DFT results

[DFT-r2SCAN] K3O(NO2) in I4cm, (110) surface, ending in K over K2O2 and, on the other side, ending in O over K2O2N2: mean surface energy = 0.27 J/m², mean tensile surface stress averaged over directions = 0.3 N/m
[DFT-r2SCAN] (110)-oriented Sc5Si2Te surface in I4/mcm, top layer a half-occupied layer of Sc2Te2, then 2 Sc: outer atoms move out from slab middle (Te) = 0.03 Å, outer atoms move out from slab middle (Sc) = -0.12 Å